DFT results

ZrTeS in Pm by r2SCAN+rVV10 → Zr 4d PDOS per atom integrated over occupied states 2.9, Te 5s PDOS per atom integrated over occupied states 1.8, Te 5s-band center vs. E_F (occupied states) -11.06 eV, Te 5p PDOS per atom integrated over occupied states 4.2, Te 5p-band center vs. E_F (occupied states) -2.61 eV, S 3p PDOS per atom integrated over occupied states 4.6
PdRh2Hf3 in Cmmm by DFT (r2SCAN) → colour parameter L* 74, CIELAB a* (+ red, − green) 6, CIELAB b* 24, chroma in the CIE L*a*b* colour space 25